Calculated properties

r2SCAN+rVV10 predicts that RuOF2 [Immm] has an exfoliation energy of 22.6 meV/Å², an exfoliation energy of 64 meV/atom, a layer ionisation energy of 6.98 eV and a layer electron affinity of 6.12 eV.